Computed values

C24H20BNa(110) surface [I-42m], H termination above C, from the bulk band edges by r²SCAN+rVV10 → IP 5.5 eV
hexagonal tungsten bronze-type AlF3(010) surface, half a layer of Al termination above F, from the bulk band edges by DFT (r2SCAN) → IP 11.7 eV
ordered Ba0.75Ca0.25O(100) surface [Amm2], BaCaO2 termination above Ba2O2, from the bulk band edges by DFT (r2SCAN) → IP 3.5 eV
As4Mg2SiSn(001) surface [I-4], half a layer of As termination above MgSi, from the bulk band edges by hybrid DFT (HSE06) → IP 5.8 eV